According to r2SCAN, AlHf₄N₃ in P-6m2 has a density of 11.86 g/cm³, a cohesive energy of 6.91 eV/atom and a states at Fermi level of 0.134 per eV per atom.
At the r2SCAN+rVV10 level, the (100) face of Sc₆O₅F₈ in Cm (remark: may be polar) shows a surface energy of 0.55 J/m².
At the DD-RSH-CAM level, hexagonal Al₄SiC₄ shows a calculated excess of the least direct gap over the band gap by DD-RSH-CAM of 0.74 eV.
At the r2SCAN level, LaGdUO₆ in P2₁/m shows a shear modulus of 68 GPa and a Young's modulus of 180 GPa.
According to r2SCAN+rVV10, TlBaBiTeO₆ in P4/nmm has a binding energy of a hydrogen-like donor of 2.7 meV, an orbital radius of a hydrogen-like donor of 56.0 Å and a static permittivity that screens a point charge of 47.8.
According to r2SCAN, TiRu₄AlGe₂ in I4/mmm has a shear modulus of 111 GPa and a Young's modulus of 290 GPa.
According to r2SCAN, Mg2Ir in I4/mmm has a volume of 16.5 Å³ per atom.
According to r2SCAN, Eu₂BeSi₃ in P6₃/mmc has a density of 5.43 g/cm³, an energy above competing phases of 69 meV/atom, a cohesive energy of 4.21 eV/atom and a states at Fermi level of 0.63 per eV per atom.
At the r2SCAN level, the (100) face of MoNi₃ in Pmmn (without spin polarization) shows a surface energy of 2.50 J/m².
According to r2SCAN, Li7AgCo8C32O32 in R3m has a density of 1.84 g/cm³, an energy above competing phases of 347 meV/atom and a cohesive energy of 5.63 eV/atom.
At the r2SCAN level, the (101) face of SrCeGd₁₁Cu₃O₂₄ in P1 (remark: may be polar) shows a surface energy of 1.08 J/m².
At the r2SCAN level, La3V2N6 in I4/mmm shows a surface energy of the lowest termination of the easiest face of 0.79 J/m² and a work function of the lowest termination of the easiest face of 1.84 eV.